DFT results

formula; space group; system; theory; remark; result
BiScSTe2; R3m; V_S (q = 0) (6-fold site), 30-atom cell; PBE+D3(BJ); -; density of states within about 0.4 eV of the Fermi energy 0.333 states/eV per atom
(010)-oriented GeSn2N4 surface; P21/m; 6.6 Å film; DFT-PBEsol; -; IP 5.9 eV
Ti2Ag; I4/mmm; -; LDA (VWN); -; "density of states within about 0.2 eV of the Fermi energy 0.738 states/eV per atom; mean carrier speed at the Fermi energy 3.303 10⁵ m/s"
SnGeSTe; Cm; (010) surface, 8.4 Å film; HSE06@PBE; -; IP 5.0 eV
MnSb2Se4; P-1; -; rVV10; "not the ground state; doubtful"; spin polarization near EF 30.15 %
V2CB; -; (110) surface slab, about 8 Å thick ({100} on the underlying cubic axes); DFT-PBEsol; -; density of states within about 0.2 eV of the Fermi energy 0.426 states/eV per atom
Ti3VO8; C222; -; DFT-PBEsol; doubtful; "density of states within about 0.4 eV of the Fermi energy 0.283 states/eV per atom; spin polarization near EF 85.08 %"
(010)-oriented M'-YTaO4 surface; -; 11.1 Å film; DFT-PBE; -; "average distance from each atom to its closest neighbor 1.964 Å; film thickness t from the outermost nuclear positions 10.11 Å; minimum interatomic distance 1.845 Å"
Ti2CN; Pmmn; -; DFT-PBEsol; -; density of states within about 0.2 eV of the Fermi energy 0.283 states/eV per atom
(110)-oriented WMoN surface; P2/m; 4.9 Å film; DFT-PBE; -; specific surface energy 1.7 J m⁻²
TaNb2VO8; C222; -; LAK; -; total magnetic moment per atom 0.2 Bohr magnetons per atom
TaWSe4; C2/m; -; DFT (LDA); doubtful; density of states within about 0.4 eV of the Fermi energy 0.452 states/eV per atom